Calculated properties

[ωB97M-V//ωB97X-D3(BJ)] the gas-phase dissociation WF4(OH)⁻ → WF3(OH)⁻ + F (remark: not checked against measurements; a ground state's spin is unsure): dissociation energy at 0 K = 5.17 eV
[ωB97M-V//ωB97X-D3(BJ)] Ru(OH)⁻(g) → Ru(g) + OH⁻(g) (remark: not checked against measurements; unsure, as CCSD(T) disagrees; a ground state's spin is unsure; an atom's spin-orbit lowering may be too small): dissociation energy at 0 K = 2.58 eV
[ωB97M-V//ωB97X-D3(BJ)] gas-phase unimolecular decomposition of the SF2Br cation to SFBr + F⁺ (remark: not checked against measurements): dissociation energy at 0 K = 11.52 eV
[ωB97M-V//ωB97X-D3(BJ)] the gas-phase dissociation SeCl(NH2)⁺ → Se(NH2) + Cl⁺ (remark: not checked against measurements): dissociation energy at 0 K = 6.84 eV
[ωB97M-V//ωB97X-D3(BJ)] gas-phase dissociation SiHMe⁺ → SiMe + H⁺ (remark: not checked against measurements): dissociation energy at 0 K = 8.41 eV
[ωB97M-V//ωB97X-D3(BJ)] gas-phase dissociation AlCl2(NEtMe)⁻ → AlCl2 + NEtMe⁻ (remark: not checked against measurements): dissociation energy at 0 K = 4.04 eV
[ωB97M-V//ωB97X-D3(BJ)] gas-phase fragmentation of the SnCl(OH)⁻ anion to Cl⁻ and neutral Sn(OH) (remark: not checked against measurements): dissociation energy at 0 K = 1.62 eV
[ωB97M-V//ωB97X-D3(BJ)] loss of OH from gas-phase VO(OH)2⁺ to form VO(OH)⁺ (remark: not checked against measurements): dissociation energy at 0 K = 3.75 eV